Simulation summary

Compound & Space group & System & Functional & Lowest optical phonon at the zone centre (negative if imaginary) [cm⁻¹] \\
\hline
ScTaGa2As2 & F222 & - & SevenNet-l3i5 (machine-learned potential) & 67.68 \\
ordered Hg0.5Zn0.5S0.5Se0.5 & Pmm2 & - & r2SCAN & 34.80 \\
ordered Sn0.125Si0.875 & Pm & +1.5% (100) biaxial strain & GFN1-xTB (tight binding) & 48.62 \\
ordered Ga0.5Al0.5N & P3m1 & +1.5% (0001) biaxial strain & PBEsol & 185.4 \\